{"compound": "gaseous c-C4HF7", "system": "name: heptafluorocyclobutane", "method": "PBE0-D3(BJ)//ωB97X-D3(BJ)", "vertical ionization energy [eV]": 11.70}
{"compound": "gaseous CBr3", "system": "name: tribromomethyl radical", "method": "ωB97M-V//ωB97X-D3(BJ)", "remark": "not checked against measurements", "vertical ionization energy [eV]": 8.11, "vertical electron affinity [eV]": 1.09, "adiabatic electron affinity [eV]": 2.29, "anion vertical detachment energy [eV]": 3.29}
{"compound": "gaseous GeH3(NH2)", "system": "name: aminogermane", "method": "B2GP-PLYP-D3(BJ)//ωB97X-D3(BJ)", "remark": "not checked against measurements", "vertical ionization energy [eV]": 9.78, "adiabatic ionization energy [eV]": 9.02}
{"compound": "gaseous Bi(OMe)2", "system": "name: dimethoxobismuth", "method": "PBE0-D3(BJ)//ωB97X-D3(BJ)", "remark": "not checked against measurements", "vertical ionization energy [eV]": 7.59, "adiabatic ionization energy [eV]": 7.14, "vertical electron affinity [eV]": 1.16, "adiabatic electron affinity [eV]": 1.47, "anion vertical detachment energy [eV]": 1.53}